crystal	space group	system	functional	result	experiment
copper(I) oxide	No. 224	-	r2SCANh	calculated widest gap near the Fermi level 1.563 eV; calculated gap between filled and empty levels 1.563 eV	band gap = 2.17 eV (cuprite)
Al2B3N5	No. 5	-	PBEsol	calculated widest gap near the Fermi level 3.146 eV; calculated gap between filled and empty levels 3.146 eV	-
NaScNCl	No. 160	-	HSEsol	calculated widest gap near the Fermi level 4.703 eV; calculated gap between filled and empty levels 4.703 eV	-
Zn4SSeTe2	No. 38	neutral Se vacancy (V_Se), 32-atom host supercell	PBE	calculated widest gap near the Fermi level 1.058 eV; calculated gap between filled and empty levels 1.058 eV	-
BST50	No. 38	-	HSE06	calculated widest gap near the Fermi level 3.243 eV; calculated gap between filled and empty levels 3.243 eV	Ba0.5Sr0.5TiO3 (alloy, Pm-3m): optical gap = 3.05 eV (film, spin-coated at 5500 rpm on Si(100), annealed 850 C, reflectance Tauc plot)
tetragonal PbTiO3	P4mm	-	HSE06	calculated widest gap near the Fermi level 3.218 eV; calculated gap between filled and empty levels 3.218 eV	-
HfZrSn2S4Se4	No. 12	S-site N (N_S) (next to 2 Sn and 1 Zr), x_N = 25%	MS2	calculated widest gap near the Fermi level 0.448 eV; calculated gap between filled and empty levels 0.000 eV	-
boron nitride	No. 36	N-site O (O_N), +1.6% biaxial strain in the (11-20) plane, 1/16 doping	HSE06@PBE	calculated widest gap near the Fermi level 4.258 eV; calculated gap between filled and empty levels 1.398 eV; net spin moment of the cell 1 μB; largest spin moment on one atom 0.168 μB	undoped BN (hexagonal, P63/mmc): band gap = 6.5 eV (approximate)
InGaCdO4	No. 160	neutral O vacancy (V_O) (next to 3 Ga), 28-atom host supercell	HSE06@PBE	calculated widest gap near the Fermi level 0.961 eV; calculated gap between filled and empty levels 0.487 eV	-
SnGeSi4N8	Pm	-	HSE06@PBE	calculated widest gap near the Fermi level 4.237 eV; calculated gap between filled and empty levels 4.237 eV	-
wurtzite gallium(III) nitride	-	-	HSE06@PBE	calculated widest gap near the Fermi level 2.926 eV; calculated gap between filled and empty levels 2.926 eV	band gap = 3.39 eV (bulk)
CdZnSn2O6	No. 146	Sn-site Al (Al_Sn) (site 1 of 2), substituted fraction x = 1/8	AM05	calculated widest gap near the Fermi level 1.332 eV; calculated gap between filled and empty levels 0.000 eV	-